At the DFT (r2SCAN) level, a Zn atom (bonded to 4 O; 3.55 Å from the defect) at an O vacancy holding two H (charge +2; as one H on metal and a hydroxyl; the missing O was bonded to 4 Zn; nearest metals Zn at 1.7 Å, Zn at 2.0 Å, Zn at 2.2 Å, Zn at 2.6 Å and In at 3.1 Å) in amorphous ternary oxide containing indium and zinc in a mole ratio of 1 to 5 (remark: not checked against measurements; a learned potential made the glass; includes a lasting rearrangement of the glass; without the cell's charged background, about 0.2 eV higher per unit of positive charge; with the core hole its sign may differ) shows an initial-state Zn 1s binding-energy shift (relative to its element's mean in the defect-free film) of 0.72 eV and an initial-state Zn 1s binding-energy shift (relative to the same atom without the defect) of 0.51 eV. According to RPBE//rev-vdW-DF2, H₂ on the Al-terminated (110) surface of γ-TiAl bearing 13.9 N atoms per nm² (cell cross-section 1.37 nm^2) (remark: the same calculation in rev-vdW-DF2 missed its lab check on clean surfaces; the surface itself rearranges; the layer rearranges into a lower form than its reference; an adsorbed state may be short-lived; the layer has a lower arrangement that the search missed; may include a further rebuilding of the surface) has an adsorption energy (negative if bound) of -0.04 eV and a change in adsorption energy from the clean surface (positive if weaker) of -0.04 eV. According to transition-state theory on HSE06-D3(BJ)//r²SCAN+rVV10, the ligand transfer F* + SiCl2(CH3)2 → Cl* + SiFCl(CH3)2, which hands Cl to a top Ga atom (originally bonded to 3 N and 3 F) on GaN(0001) with F at three quarters of a monolayer relative to the top Ga layer (1.40 nm^2 surface supercell) (remark: r2SCAN+rVV10 missed its lab check on barriers; a higher saddle may lie on the way; other bonds change too; the polar slab has an unscreened field; the products lie above the transition state) has a log10 of the rate constant of crossing the barrier in s⁻¹ (from the adsorbed state, 150 °C) of 5.0, a log10 of the rate constant of crossing the barrier in s⁻¹ (from the adsorbed state, 250 °C) of 6.5 and a log10 of the rate constant of crossing the barrier in s⁻¹ (from the adsorbed state, 350 °C) of 7.5. According to r²SCAN+rVV10//rev-vdW-DF2, the dissociation of adsorbed Rh(CH₂CHCH₂)(CO)₂ into adsorbed Rh(CH₂CHCH)(CO)₂ and H on O-precovered Rh(111) (7.9 O atoms per nm²) (cell cross-section 1.01 nm^2) (remark: the same calculation in rev-vdW-DF2 missed its lab check on clean surfaces' barriers; the layer rearranges into a higher form than its reference, and a lower one may exist; the barrier may be too high, as the path starts above the reactants' lowest state; the search may have missed a lower arrangement of the layer; the slab's lower magnetic state isn't used) has an activation barrier from the adsorbed reactant of 1.58 eV. At the r²SCAN+rVV10//rev-vdW-DF2 level, adsorbed BH₂ on Mo(321) with preadsorbed F at 10.8 atoms/nm² (cell cross-section 1.11 nm^2) (remark: the same calculation in rev-vdW-DF2 missed its lab check on clean surfaces) shows a formation energy (against BH3(g) and H2(g)) of -1.47 eV and a change in adsorption energy from the clean surface (positive if weaker) of 1.49 eV. According to PBEsol on r²SCAN+rVV10 geometries, a proton bound to O at the head-to-tail 90° domain wall on (011) in polar orthorhombic (Pca21) Hf0.5Zr0.5O2 (a twin that exchanges b and c, by the operation (a,c,b), cations ordered in planes that alternate along a, charge +1, defect at (0.25, 0.75, 0.75) of the non-polar parent's cell, 3-fold O site, one defect per 75 Å² of wall, wall moving with oxygen staying in its cation tetrahedron) (remark: not checked against measurements) has a barrier for the same area of wall without the defect of 0.068 eV. At the PBE0-D3(BJ)/SMD//B3LYP-D4 level, the aqueous cleavage of the Si-N bond of Si(NHSiH3)2F-NHSiH3 (a cluster model of silicon nitride) by water (helped by H3PO4) (3 further explicit waters, etchant at 1 mol/L, associative path) (remark: this method missed its lab check) shows a Gibbs energy of the second transition state relative to the separated reactants (H transfer, 25 °C) of 32.7 kJ/mol, a Gibbs energy of the second intermediate relative to the separated reactants (adduct, 25 °C) of 6.9 kJ/mol and a Gibbs energy of the third transition state relative to the separated reactants (H transfer, 25 °C) of 31.0 kJ/mol. At the transition-state theory on rev-vdW-DF2//r²SCAN+rVV10 level, the reaction O-WF4(OH)* + H2O → O-WF3(OH)2* + HF (co-reactant's ligand exchange; following O-H* + WF6 → O-WF5* + HF and then O-WF5* + H2O → O-WF4(OH)* + HF; the grafted W is bonded to one O of the surface) on α-cristobalite SiO₂(101) with a single-silanol density of 4.9 nm⁻² (slab area 1.63 nm² per cell) (remark: r2SCAN+rVV10 missed its lab check on barriers) shows a log10 of the rate constant of crossing the barrier in s⁻¹ (from the adsorbed state, 300 °C) of 2.1 and a log10 of the rate constant of crossing the barrier in s⁻¹ (from the adsorbed state, 400 °C) of 3.7. At the r²SCAN ΔSCF on r²SCAN+rVV10 geometries level, an N atom (bonded to 2 C and Hf, and to Ta of the surface; N-C 1.47 to 1.48 Å, N-Hf 2.13 Å, N-surface Ta 2.37 Å) of intact adsorbed Hf(NEtMe)4 on clean cubic TaN(100) in a distorted geometry (adsorption density 0.65 nm⁻²) (remark: not checked against measurements; the thin slab distorts; the surface is metastable, as it has a lower form; the slab is probably too thin, so it may be 0.4 eV off; the hole is probably overscreened in this small cell) shows a core-level N 1s binding-energy shift (relative to N bonded to 2 C and Hf in gaseous Hf(NEtMe)4, after adding the adsorbate-free surface's work function) of 0.30 eV and a final-state (screening) part of the N 1s shift (relative to N bonded to 2 C and Hf in gaseous Hf(NEtMe)4, after adding the adsorbate-free surface's work function) of -1.89 eV. At the r²SCAN+rVV10 level, a WS₂ multilayer of 6 layers in the AbA BcB CaC BcB CaC AbA stacking order (stacking written from the bottom layer up, anion sites capitalized) shows a spacing between the facing atomic planes of layers 1 and 2 (from the bottom) of 3.131 Å, a spacing between the facing atomic planes of layers 2 and 3 (from the bottom) of 3.119 Å, a spacing between the facing atomic planes of layers 3 and 4 (from the bottom) of 3.118 Å, a spacing between the facing atomic planes of layers 4 and 5 (from the bottom) of 3.120 Å and a spacing between the facing atomic planes of layers 5 and 6 (from the bottom) of 3.131 Å. According to PBE0-D3(BJ)/SMD//B3LYP-D4, the aqueous cleavage of the Si-C bond of Si(OH)3-CH2SiH3 (a cluster model of SiC or SiCO) by water (6 further explicit waters, in pure water, a second alternative to the lowest path found, direct path with no adduct) (remark: this method missed its lab check) has a Gibbs energy barrier at 25 °C (largest rise from the reactants or any minimum reached first) of 180.7 kJ/mol. According to optB88-vdW//rev-vdW-DF2, H adsorbed on the Co/Si-terminated (100) surface of CoSi with 5.1 preadsorbed I atoms per nm² (cell cross-section 1.17 nm^2) (remark: the same calculation in rev-vdW-DF2 missed its lab check on clean surfaces; the search may have missed a lower arrangement of the layer) has a formation energy (against H2(g)) of -0.08 eV and a change in adsorption energy from the clean surface (positive if weaker) of 0.11 eV.